We ran PBEsol + defect scattering theory on carbon displaced off-center from the aluminum lattice site in hexagonal Zr$_4$Al$_3$ (P6/mmm) (remark: not checked against measurements; another form has nearly the same energy) and found that its average residual resistivity per at.% over crystal directions, dilute limit is 13.5 μΩ cm per at.%.

We ran HSE06 on r²SCAN+rVV10 geometries on Sc-substituted polar orthorhombic ZrO$_2$ with Sc on 6.25% of cation sites and 1.56% of the O sites vacant to compensate it (stress-free, single Zr$_{30}$Sc$_2$O$_{63}$ special quasirandom structure, lowest-barrier path found without constraints for polarization reversal in 32 formula units) (remark: not checked against measurements; its saddle is one of uniform reversal) and found that its activation barrier for ferroelectric switching is 28.7 meV per formula unit.

When a C atom (bonded to 3 H and Si; C-Si 1.89 Å; one of 2 alike) of intact adsorbed SiMe3(NHSiMe3) on Ru(0001), with a quarter layer of O in hcp hollows (2×2) (coverage 0.99 per nm²) is calculated with r²SCAN ΔSCF on r²SCAN+rVV10 geometries (remark: its lab check passed, but had no case like this), the C 1s binding energy (referenced to the Fermi level, calibrated to one measured line) is 283.52 eV.

We ran LDA on monoclinic P21/c Hf$_{0.5}$Zr$_{0.5}$O$_2$ with 3.12% cation-site Ca doping and 1.56% of O sites vacant for charge compensation (coherent with the (001) plane of the polar phase at 0% biaxial strain, in its own most stable orientation, one SQS supercell (Zr$_{16}$Hf$_{15}$CaO$_{63}$)) (remark: not checked against measurements) and found that its smallest pseudocubic lattice constant is 5.001 Å, its intermediate pseudocubic lattice constant is 5.199 Å and its maximum pseudocubic lattice parameter is 5.237 Å.

We ran ωB97M-V//ωB97X-D3(BJ) on dissociative electron capture by As(SH) in the gas phase to form As⁻ and SH (remark: not checked against measurements) and found that its E$_{th}$ (thermochemical, 0 K) is 1.71 eV.

When an In atom (bonded to 3 O at 2.08 to 2.29 Å and 2 As at 2.64 to 2.76 Å; 0.3 Å into the In0.5Ga0.5As from the interface) in a stack of Al$_2$O$_3$ on In$_{0.5}$Ga$_{0.5}$As(001) (cation-term.) is calculated with HSE (remark: one small model of the interface; the alloy is an ordered stand-in), the q$_{IAO}$(In) in the ground state is 0.89 e.

We ran LAK on r²SCAN geometries on an O atom (bonded to 2 In and 1 Ga at 1.88 to 2.19 Å) in low-density a-InGaZnO$_4$ model with ρ = 4.75 g·cm⁻³ (melt-quench model no. 4, without defects) (remark: such values missed their lab check; a learned potential made the glass) and found that its ¹⁷O quadrupole coupling constant (C_Q) is 4.31 MHz.

When interstitial C at the asymmetric 52.2° grain boundary (3 -4 0)/(2 -11 10) (Σ75) in fcc Cu (site ranked 3 of 70 from the most stable by a learned potential, 1.04 solute atoms per nm²) is calculated with PBEsol + Landauer transport (remark: the same calculation in r2SCAN missed its lab check on pure metals' clean boundaries; may depend on the cell's size; may not be converged), the solute-induced increase in specific grain boundary resistance is 0.077 fΩ m², the RA is 0.272 fΩ m², the average electron reflection coefficient is 24.1 % and the Landauer conductance per unit area is 0.8868 ×10¹⁵ S/m².

We ran r²SCAN on substitutional Ta (on Si) at the (011) twin interface in Strukturbericht C54 TiSi$_2$ (0.88 solute atoms per nm², with a the shortest axis and c the longest) (remark: not checked against measurements) and found that its energy of segregation from the same kind of site in bulk TiSi$_2$ to the most stable site (negative if bound) is -0.11 eV.

We ran ωB97M-V//r²SCAN+rVV10 with a CCSD(T) cluster correction on the etch step (*O)3Si(OH) + HCl(g) + H2O(g) → (*O)3SiCl + H2O(g) + H2O(g) (HCl replacing OH, with H2O as the proton's relay) on OH-terminated a-SiO$_2$, 4.1 OH/nm² (one Si at the site coordinated before the step to O at 1.59, 1.61, 1.64 and 1.65 Å, 1.45 nm² simulation cell) (remark: not checked against measurements; one patch of a glass that a learned potential made; one site of one small amorphous model; the surface is metastable, as it has a lower form) and found that its reaction energy at infinite separation of both reactants and products is 0.48 eV, its final-state energy before desorption, relative to the separated reactants is -0.22 eV and its energy to desorb both gaseous products is 0.70 eV.

We ran r²SCAN+rVV10 on N$_2$H$_4$ on a-Al$_2$O$_3$ with 7.2 F per nm² (molecular adsorption, coverage 0.90 nm⁻²) (remark: one small patch, and a learned potential made the glass; the surface is metastable, as it has a lower form) and found that its shortest N-Al bond length between adsorbate and surface is 2.02 Å, its largest N-N bond length change upon adsorption is 0.013 Å and its maximum change in N–H bond length upon adsorption is 0.007 Å.

We ran ωB97X-D3(BJ) on gaseous Hf(NEtMe)3 (name: tris(ethylmethylamido)hafnium) and found that its zero-point vibrational energy (ZPVE) is 9.016 eV.

We ran ωB97M-V//ωB97X-D3(BJ) on gaseous Ir(C2Me2) (name: (2-butyne)iridium) (remark: not checked against measurements; a ground state's spin is unsure) and found that its ionization energy (adiabatic) is 6.88 eV.

We ran B2GP-PLYP-D3(BJ)//ωB97X-D3(BJ) on the gas-phase dissociative ionization e⁻ + TiCpF → TiCp⁺ + F + 2 e⁻ (remark: not checked against measurements) and found that its E$_{th}$ (thermochemical, 0 K) is 12.26 eV.

We ran ωB97X-D3(BJ) on gaseous SO2I2⁺ (doublet, in loosely held pieces, cation of: diiododioxosulfur) and found that its Hirshfeld charge on S is 0.58 e, its lowest O Hirshfeld atomic charge is -0.23 e, its most positive oxygen Hirshfeld atomic charge is -0.20 e, its lowest I Hirshfeld atomic charge is 0.42 e, its most positive iodine Hirshfeld atomic charge is 0.43 e and its unpaired spin population on sulfur from Hirshfeld analysis is 0.00.

When electron attachment to an isolated SiCl$_2$(NH$_2$)$_2$ molecule with dissociation into neutral SiCl$_2$(NH$_2$) and the NH$_2$⁻ anion is calculated with r²SCAN-D4//ωB97X-D3(BJ) (remark: not checked against measurements), the E$_{th}$ (thermochemical, 0 K) is 3.90 eV.